First-principles data

- cherepanovite (rhodium monoarsenide): DFT-r2SCAN states at the Fermi level per eV per atom of its element (Rh 4d) 0.56, states at the Fermi level per eV per atom of its element (As 4s) 0.075, states at the Fermi level per eV per atom of its element (As 4p) 0.20
- V2CuAl in P21/m, #11: DFT-r2SCAN states at the Fermi level per eV per atom of its element (V 3d) 0.81, states at the Fermi level per eV per atom of its element (Cu 3d) 0.084, states at the Fermi level per eV per atom of its element (Al 3p) 0.20
- Sr2Mg16Zn in R3m, #160: DFT-r2SCAN states at the Fermi level per eV per atom of its element (Sr 4d) 1.12, states at the Fermi level per eV per atom of its element (Zn 3d) 0.003
- Y2Co2GeC in Immm, #71: DFT-r2SCAN states at the Fermi level per eV per atom of its element (Y 4d) 0.26, states at the Fermi level per eV per atom of its element (Co 3d) 0.27, states at the Fermi level per eV per atom of its element (Ge 4s) 0.008, states at the Fermi level per eV per atom of its element (Ge 4p) 0.13, states at the Fermi level per eV per atom of its element (C 2p) 0.083
- Y2AgAl in Fm-3m: DFT-r2SCAN states at the Fermi level per eV per atom of its element (Y 4d) 0.92, states at the Fermi level per eV per atom of its element (Ag 4d) 0.077, states at the Fermi level per eV per atom of its element (Al 3p) 0.16
- ScMgAuIn in F-43m, #216: DFT-r2SCAN states at the Fermi level per eV per atom of its element (Sc 3d) 0.55, states at the Fermi level per eV per atom of its element (Au 5d) 0.079, states at the Fermi level per eV per atom of its element (In 5s) 0.027, states at the Fermi level per eV per atom of its element (In 5p) 0.34
- Tm5Pt3 in P63/mcm: DFT-r2SCAN states at the Fermi level per eV per atom of its element (Tm 5d) 0.92, states at the Fermi level per eV per atom of its element (Pt 5d) 0.14
- CrFe2CoP2 in Pmc21: DFT-r2SCAN states at the Fermi level per eV per atom of its element (Cr 3d) 0.47, states at the Fermi level per eV per atom of its element (Fe 3d) 0.65, states at the Fermi level per eV per atom of its element (Co 3d) 0.50, states at the Fermi level per eV per atom of its element (P 3p) 0.088